Crystal & System & Theory & Remark & Result \\
\hline
RuF₄ adsorbed on an aluminum-terminated RuAl(100) slab precovered with 11.2 fluorine atoms per nm² & 1.07 nm² cell & rev-vdW-DF2 & this method missed its lab check on clean surfaces; the surface itself rearranges; the layer rearranges into a higher form than its reference, and a lower one may exist & adsorption energy (negative if bound) -4.95 eV; change in adsorption energy from the clean surface (positive if weaker) 3.44 eV \\
CH₃F on δ-Ni₂Si(100), Ni-terminated, in the b < a < c axis setting & - & optB88-vdW//rev-vdW-DF2 & the same calculation in rev-vdW-DF2 missed its lab check & adsorption energy (negative if bound) -0.42 eV; formation energy (against CH4(g), HF(g) and H2(g)) 0.66 eV \\